With DFT-r2SCAN, we obtain for scandium incorporated on the niobium sublattice (6-fold site) in niobium silicide Nb3Si2 (P4/mbm, #127) (substitution level 1/18) a substitutional energy of -0.4 eV. With DFT-HSE06, we obtain for a (010)-oriented surface of intermetallic RuNi5 (Pmmn, #59) (film 11.2 angstroms in thickness) a N(E) within ~0.2 eV of E_F of 0.179 states/eV per atom, a spin polarization near the Fermi level of -15.28 % and a largest single-site spin moment (m_max) of 1.957 μB. Calculations on CaHfNi2 (P4/mmm) with DFT-r2SCAN yield a ΔH_f of -0.3 eV atom⁻¹. With DFT-HSE06, we obtain for the hafnium iridium rhodium arsenide Hf2IrRhAs2 (P-4m2, #115) (remark: doubtful: it includes the strain energy of another functional's geometry) a ΔE_mix vs. F-43m HfRhAs and F-43m HfIrAs of -0.995 meV/atom.